{"compound": "orthorhombic intermetallic HfZrW2Cr2", "space_group": "#44", "system": "uniaxial strain ε = +1.6% along [010]", "method": "DFT-PBEsol", "atomic volume [A^3/atom]": 16.3}
{"compound": "tetragonal vanadium(II) fluoride (VF2)", "space_group": "#136", "system": "+1% isotropic strain within the (001) plane", "method": "DFT-PBEsol", "remark": "doubtful", "frequency of the lowest Γ-point optical mode (negative values denote imaginary frequencies) [cm-1]": 49.17}